Simulation summary

[G0W0 with the Bethe-Salpeter equation (from r2SCAN)] L-SbOF (Pnma): lowest G₀W₀-BSE excitation energy at Q = 0 = 5.13 eV, calculated exciton binding energy included in the optical gap = 0.47 eV
[G0W0 with the Bethe-Salpeter equation (from r2SCAN)] PON (I212121): lowest G₀W₀-BSE excitation energy at Q = 0 = 7.50 eV, calculated exciton binding energy included in the optical gap = 1.09 eV
[G0W0 with the Bethe-Salpeter equation (from r2SCAN)] Sn4Sr4O11 (P1): lowest G₀W₀-BSE excitation energy at Q = 0 = 2.20 eV, calculated exciton binding energy included in the optical gap = 0.42 eV
[G0W0 with the Bethe-Salpeter equation (from r2SCAN)] zircon-type hafnium silicate: lowest G₀W₀-BSE excitation energy at Q = 0 = 7.40 eV, calculated exciton binding energy included in the optical gap = 1.20 eV
[G0W0 with the Wannier-Mott model (from r2SCAN)] SrSn3Se4 (R-3m): lowest G₀W₀-BSE excitation energy at Q = 0 = 0.62 eV
[G0W0 with the Bethe-Salpeter equation (from r2SCAN)] Ba2SrWO6 (C2/m): lowest G₀W₀-BSE excitation energy at Q = 0 = 3.94 eV, calculated exciton binding energy included in the optical gap = 1.00 eV
[G0W0 with the Bethe-Salpeter equation (from r2SCAN)] MgZr2O5 (Cmcm): lowest G₀W₀-BSE excitation energy at Q = 0 = 6.02 eV, calculated exciton binding energy included in the optical gap = 0.99 eV
[G0W0 with the Wannier-Mott model (from r2SCAN)] LiZnSb (F-43m) (remark: with the binding by the Wannier-Mott model): lowest G₀W₀-BSE excitation energy at Q = 0 = 1.63 eV